the gas-phase addition MoO2I2 + SiH2Cl2 → MoO(SiH2ClO)ClI2 was studied in PBE0-D3(BJ)//ωB97X-D3(BJ) (remark: not checked against measurements), where its heat of reaction ΔH at 298 K equals -20.1 kJ/mol.
Within RPBE//PBE0-D3(BJ), the gas-phase reaction RuO4 → RuO2 + O2 (remark: not checked against measurements) is found to have a ΔH_rxn at 298 K of 374.2 kJ/mol.